{"compound": "SrCa3Pt", "space_group": "Pm-3m", "method": "HSE06", "remark": "doubtful: it includes the strain energy of another functional's geometry", "energy of formation [eV/atom]": -0.47}